DFT results

Within ωB97M-V//ωB97X-D3(BJ), the gas-phase dissociative ionization e⁻ + TiCl2(NEtMe) → TiCl(NEtMe) + Cl⁺ + 2 e⁻ (remark: not checked against measurements) is found to have a thermochemical threshold energy at 0 K of 17.79 eV.
Within r²SCAN+rVV10 on rescaled r²SCAN geometries, one H atom captured by the Rh monovacancy in rhodium monosilicide (RhSi) in Pnma, no. 62 (H next to 1 Rh and 1 Si, including the vacancy's formation, H taken from H2 gas, removed Rh referred to the pure element) (remark: not checked against measurements) is found to have a solution energy (without zero-point energy) of 3.14 eV and a solution energy (with zero-point energy from r2SCAN) of 3.20 eV.
A pair made of the hydrogen interstitial and a substitutional magnesium impurity at the gallium site (Hᵢ–Mg_Ga) in beta-gallium sesquioxide in C2/m, no. 12 (charge 0, on the Ga site with 6 O at 1.94 to 2.07 Å) was studied in r2SCAN (remark: such values missed their lab check, which had only other elements), where its initial-state Ga 2p binding-energy shift from the perfect crystal (one atom 2.4 Å from the defect's centre) equals 0.22 eV, its initial-state Ga 2p binding-energy shift from the perfect crystal (one atom 2.6 Å from the defect's centre) equals 0.43 eV, its initial-state Ga 2p binding-energy shift from the perfect crystal (one atom 3.4 Å from the defect's centre) equals 0.14 eV, its initial-state Ga 2p binding-energy shift from the perfect crystal (one atom 3.8 Å from the defect's centre) equals 0.12 eV and its initial-state Ga 2p binding-energy shift from the perfect crystal (one atom 4.1 Å from the defect's centre) equals -0.23 eV.
oxygen interstitial impurity at the Σ75 asymmetric boundary in bcc molybdenum ((3 4̄ 0)/(2 1̄1 10), 52.2° misorientation) (site ranked 119 of 142 from the most stable by a learned potential, 0.67 solute atoms per nm²) was studied in r2SCAN, where its shortest O-Mo distance equals 1.99 Å, its Bader charge of the O solute equals -1.25 e and its Voronoi volume of the O solute equals 11.2 Å³.
the gas-phase DEA reaction WCl₂(OH) + e⁻ → WCl(OH)⁻ + Cl was studied in r²SCAN-D4//ωB97X-D3(BJ) (remark: not checked against measurements), where its thermochemical threshold energy at 0 K equals 3.49 eV.
An In atom (with a share of the trapped electrons; neighbours O at 2.13, 2.23, 2.25 and 2.27 Å; nearest metal Zn at 2.78 Å; 1.54 Å from the defect) at an O vacancy holding one H (charge -1; as H on metal; the missing O was bonded to 2 In and 2 Ga; nearest metals In at 1.5 Å, Zn at 1.7 Å, In at 2.3 Å, Ga at 2.8 Å and Ga at 3.7 Å) in amorphous In-Ga-Zn-O (In:Ga:Zn = 4:2:3) was studied in HSE06 ΔSCF on r²SCAN geometries (remark: not checked against measurements; a learned potential made the glass; metals trap two of the electrons, and in HSE06 such forms are almost never as stable as charge +1; without the cell's charged background, about 0.2 eV higher per unit of positive charge), where its core-level In 3d binding-energy shift (relative to its element's mean in the defect-free film) equals 0.07 eV.
A substitutional nickel impurity at the tantalum site (NiTa) in tantalum disilicide (TaSi₂) in P6₂22, no. 180 was studied in LAK + defect scattering theory (remark: not checked against measurements), where its residual resistivity in the dilute limit (averaged over directions) equals 82.5 μΩ cm per at.%.
Within LAK on r²SCAN geometries, a Zn atom (bonded to 4 O; 3.04 Å from the defect) at an O vacancy (charge +2; the missing O was bonded to 3 In and 1 Ga; nearest metals In at 2.2 Å, Ga at 2.2 Å, In at 2.4 Å, In at 2.7 Å and Zn at 3.0 Å) in amorphous In-Ga-Zn-O (In:Ga:Zn = 4:1:1) (remark: such values missed their lab check; a learned potential made the glass; includes a lasting rearrangement of the glass) is found to have a quadrupole coupling C_Q of ⁶⁷Zn of 26.7 MHz.
the SiON wet-etch step in which OH⁻ cleaves the Si-N bond of the model cluster Si(OSiH₃)₂(OH)-NHSiH₃ in water (3 further explicit waters, etchant at 1 mol/L, associative path) was studied in LC-ωPBE-D3(BJ)/SMD//B3LYP-D4 (remark: this method missed its lab check), where its Gibbs energy of the reactant complex relative to the separated reactants (25 °C) equals -4.1 kJ/mol, its Gibbs energy of the first transition state relative to the separated reactants (Si-O forms and H transfer, 25 °C) equals 43.9 kJ/mol, its Gibbs energy of the first intermediate relative to the separated reactants (adduct, 25 °C) equals 4.7 kJ/mol, its Gibbs energy of the second transition state relative to the separated reactants (H transfer, 25 °C) equals 41.9 kJ/mol, its Gibbs energy of the second intermediate relative to the separated reactants (adduct, 25 °C) equals 33.9 kJ/mol and its Gibbs energy of the product complex relative to the separated reactants (25 °C) equals -38.6 kJ/mol.
Interstitial Hf in monoclinic HfO2 in P21/c (net spin 1 μB at charge +1 and 0 μB at charge 0, in a metastable form at charge +1) was studied in HISS (remark: such values missed their lab check), where its vertical emission energy if radiative (electron capture at charge +1) equals 0.38 eV and its vertical photoionization energy (electron release from charge 0) equals 1.98 eV.
Within PBEsol on r²SCAN geometries, the halfway point of the 1/2[11̄1](110) slip path in a random bcc W₀.₇₅Ta₀.₂₅ alloy (without segregation) (remark: not checked against measurements) is found to have a generalized stacking fault energy of 1805 mJ/m².
Si-Br hydrolysis (aq., HF-assisted, SiH₂(SiH₃)-Br cluster for post-halogen-etch Si) (3 further explicit waters, etchant at 1 mol/L, associative path) was studied in PBE0-D3(BJ)/SMD//B3LYP-D4 (remark: this method missed its lab check), where its Gibbs energy of the reactant complex relative to the separated reactants (25 °C) equals 29.1 kJ/mol, its Gibbs energy of the intermediate relative to the separated reactants (adduct, 25 °C) equals 15.8 kJ/mol, its Gibbs energy of the second transition state relative to the separated reactants (Si-Br breaks and 2 H transfers, 25 °C) equals 15.7 kJ/mol and its Gibbs energy of the product complex relative to the separated reactants (25 °C) equals -4.0 kJ/mol.
the reaction IrCl(CO)3* + AlI3* → Ir(CO)3* + AlClI3* on Al/Ir-terminated IrAl(110) was studied in optB88-vdW//rev-vdW-DF2 (remark: this method puts whole depositions too far uphill; a bond is so stretched that an adsorbate may be little more than its pieces), where its reaction energy (each species adsorbed separately) equals -0.81 eV.
Within HSE06 on r²SCAN geometries, an In atom (bonded to 5 O; 3.88 Å from the defect) at interstitial H (charge -1; as H on metal; nearest metals Ga at 1.5 Å, Zn at 2.5 Å, In at 2.5 Å, Ga at 3.0 Å and Zn at 3.4 Å) in amorphous In-Ga-Zn-O (In:Ga:Zn = 1:3:2) (remark: such values missed their lab check, which had only other elements; a learned potential made the glass; usually not the lowest form at this charge) is found to have a quadrupole coupling C_Q of ¹¹⁵In of 420 MHz.
gaseous Ru(allyl)(CO)3⁺ (cation of: (allyl)tricarbonylruthenium) was studied in ωB97M-V//ωB97X-D3(BJ), where its ground-state spin multiplicity equals 1.
Within ωB97M-V//PBE0-D3(BJ), the gas-phase reaction ZnEt2 + H2S → ZnEt(SH) + C2H6 (remark: not checked against measurements; the barrier from the reactants' complex may be much higher) is found to have an activation enthalpy at 298 K (one step, from separated reactants) of 73.0 kJ/mol, a Gibbs energy of activation at 298 K and 1 bar (one step, from separated reactants) of 117 kJ/mol, a Gibbs energy of activation at 500 K and 1 bar (one step, from separated reactants) of 148 kJ/mol and a Gibbs energy of activation at 700 K and 1 bar (one step, from separated reactants) of 178 kJ/mol.